At the GGA-PBEsol level, the (11-20) surface of Al2PAs (R3m) (3.9 Å film) shows an ionization potential of 5.8 eV.
At the GGA-PBEsol level, a 2D slab of Bi3SbTe6 shows an ionization potential of 5.2 eV.
According to GGA-PBE, a (001)-oriented monoclinic ReCsN2F2 surface (C2/c) (d_slab = 12.2 Å) has an ionization potential of 5.1 eV.
At the rVV10 level, a 2D slab of monoclinic SnGeBi4Te8 (C2/m) (2L) shows an ionization potential of 5.1 eV.
At the GGA-PBE level, the (11-20) surface plane of rhombohedral yttrium orthoaluminate (YAlO3) (R-3c) (d_slab = 10.5 Å) shows an ionization potential of 6.5 eV.
According to RPBE+D3, a 2D slab of rhombohedral In2SeS (R3m) (2L) (remark: doubtful) has an ionization potential of 6.0 eV.
According to PW91, a (11-20)-oriented trigonal Al2NP surface (P3m1) (d_slab = 15.7 Å) has an ionization potential of 4.8 eV.
At the PBE0@PBE level, a (100)-oriented beta-gallium oxide surface (C2/m) (d_slab = 6.1 Å) shows an ionization potential of 8.8 eV.